With r2SCAN, we obtain for magnesium-site aluminum (AlMg) in MgZnO2 (space group Pmc21) (ordered phase of the alloy) a Bader charge of the Al atom (defect charge +1) of 2.56 e.